First-principles data

Q: What does r2SCAN+SOC give for orthorhombic BaLaAuS3 (Cmcm)?
A: The undoped conductivity σ along lattice vector a divided by scattering time τ at 900 K is 3.2e-05 ×10¹⁸ per Ω m s, the σb/τ (undoped, 900 K) is 1.3e-05 ×10¹⁸ per Ω m s and the relaxation-time-normalized electrical conductivity of the undoped crystal parallel to the c axis at 900 K is 1.3e-05 ×10¹⁸ per Ω m s.

Task: estimate the r2SCAN+rVV10 result for I4/mcm Nb5Ge3(110) on I41md NbAs(001) (remark: the work of separation and contact potential missed their lab checks).
Answer: ideal work of separation 2.81 J/m2 and contact potential difference -0.41 eV

Q: What does r2SCAN+SOC give for C18H32MnN2O8P2 (P-1)?
A: The anisotropy constant K is 0.0003 MJ/m³ and the magneto-crystalline anisotropy energy E_MCA is 0.0010 meV per magnetic atom.

Task: estimate the r2SCAN result for SrPtSbO6 (P312).
Answer: elastic tensor component C15 20.6 GPa

Q: What does r2SCAN+rVV10 give for orthorhombic Ba2LaAlS5 (Cmc21)?
A: The RMS atomic displacement (Al, a axis, 298 K) is 0.093 Å, the RMS atomic displacement (Al, b axis, 298 K) is 0.101 Å, the r.m.s. amplitude of thermal vibration of Al along the c-axis at T = 298 K is 0.106 Å, the RMS atomic displacement (S, a axis, 298 K) is 0.095 Å, the RMS atomic displacement (S, b axis, 298 K) is 0.109 Å and the r.m.s. amplitude of thermal vibration of S along the c-axis at T = 298 K is 0.107 Å.

Q: What does r2SCAN give for the 193Ir Mössbauer parameters of orthorhombic WIrPt (Imm2)?
A: The Ir Mössbauer ΔEQ is 1.12 mm/s, the Vzz(Ir) is 6.97 ×10²¹ V/m² and the ηQ(Ir) is 0.49.

Task: estimate the r2SCAN+SOC result for tetragonal V2Ni9As (P4/mmm).
Answer: anisotropy constant K 0.19 MJ/m³ and magneto-crystalline anisotropy energy E_MCA 0.052 meV per magnetic atom

Task: estimate the HSE06 result for Ca on Zr's site next to N on O's site in monoclinic ZrO2 (P21/c) (remark: the host may rearrange around Ca_Zr–N_O(0); Ca_Zr–N_O(-1) is lower with its parts further apart).
Answer: metastable trap level Et − Ev (-/0) 2.60 eV and metastable trap depth Ec − Et (-/0) 2.69 eV

Q: What does r2SCAN+rVV10 with HSE06 band edges give for PbBi2Te4/SnS2 bilayer?
A: The conduction band discontinuity ΔEc (positive if higher in PbBi2Te4) is -0.312 eV.

Q: What does r2SCAN give for tetragonal Sc3MgRh2 (P4/mmm)?
A: The avg. Bader charge (Mg) is -0.16 e.

Task: estimate the r2SCAN result for orthorhombic Mg6IrAg5 (Immm).
Answer: Vzz(Ir) 2.66 ×10²¹ V/m², ηQ(Ir) 0.30, size of the Ir NMR quadrupolar coupling CQ 52.5 MHz and highest nuclear quadrupole resonance frequency of iridium 26.7 MHz

Q: What does r2SCAN+SOC give for positive charge carriers (holes) in monoclinic Bi3InSn2Se8 (C2/m) (remark: The undoped crystal's own electrons and holes change the coefficient by 10 μV/K or more up to 10²⁰ per cm³ at 300 K, up to 10²⁰ at 600 K and up to 10²¹ at 900 K, and the second set's often at heavier doping and lower temperature too. Those values, of which some even have their sign reversed, hang on the gap, and on giving electrons and holes the same relaxation time. r2SCAN usually makes a gap too narrow. HSE06 gives these bands a gap of 0.08 eV)?
A: The thermoelectric power (TEP) at 900 K with doping of 1e+19 per cubic centimetre is -45 μV K⁻¹ and the thermoelectric power (TEP) at 900 K with doping of 1e+20 per cubic centimetre is 17 μV K⁻¹.

Q: What does r2SCAN give for the 193Ir Mössbauer parameters of monoclinic La2IrGa (P21/m)?
A: The Ir Mössbauer ΔEQ is -5.38 mm/s, the Vzz(Ir) is -32.8 ×10²¹ V/m² and the ηQ(Ir) is 0.63.

Q: What does r2SCAN give for CaMn3Ga4O12 (Im-3)?
A: The Curie temperature is 106 K, the T_ord (mean field) is 145 K, the asymptotic Curie temperature is 145 K, the energy width of the spin-wave spectrum is 42 meV, the spin-wave stiffness constant D is 65 meV Å² and the A_exch is 1.4 pJ/m.

Q: What does r2SCAN+SOC give for rhombohedral Mg2Ga3CrS8 (R-3m)?
A: The anisotropy constant K is -0.0026 MJ/m³ and the magneto-crystalline anisotropy energy E_MCA is -0.0044 meV per magnetic atom.

Q: What does r2SCAN give for Ta5Nb2Fe (Pbam)?
A: The mean spins by Hirshfeld partitioning (Fe) is 1.71 μB.